1. Gd-doped polar orthorhombic Hf0.5Zr0.5O2 (Pca2₁) with Gd on 6.25% of cation sites and charge-compensating vacancies on 1.56% of O sites, clamped to the polar phase's (111) plane at +2% biaxial strain, in its own lowest orientation, one quasi-random Hf15Zr15Gd2O63 cell: r2SCAN+rVV10 mean Bader charge of Gd 2.21 e, mean Bader charge of Hf 2.73 e, mean Bader charge of Zr 2.69 e, mean Bader charge of O -1.36 e
2. tetragonal (P42/nmc) HfO2 with Gd on 12.5% of the cation sites and Ta on 12.5% of the cation sites, stress-free, one quasi-random Hf24Gd4Ta4O64 cell: r2SCAN+rVV10 mean Bader charge of Gd 2.23 e, mean Bader charge of Hf 2.74 e, mean Bader charge of Ta 3.00 e, mean Bader charge of O -1.35 e
3. Hf0.5Zr0.5O2:Gd (12.5 cat%) in the monoclinic P21/c phase with compensating V_O on 3.12% of sites, clamped to the polar phase's (001) plane at -2% biaxial strain, in its own lowest orientation, one quasi-random Hf14Zr14Gd4O62 cell: r2SCAN+rVV10 mean Bader charge of Gd 2.19 e, mean Bader charge of Hf 2.70 e, mean Bader charge of Zr 2.67 e, mean Bader charge of O -1.35 e
4. tetragonal (P42/nmc) Hf0.5Zr0.5O2 with Gd on 12.5% of the cation sites, Ce on 6.25% of the cation sites and compensating vacancies on 3.12% of the O sites, stress-free, one quasi-random Hf13Zr13Gd4Ce2O62 cell: r2SCAN+rVV10 (remark: the tetragonal cell is distorted, and is tetragonal only on average; nearer to cubic than to tetragonal) mean Bader charge of Gd 2.22 e, mean Bader charge of Hf 2.72 e, mean Bader charge of Zr 2.69 e, mean Bader charge of Ce 2.39 e, mean Bader charge of O -1.36 e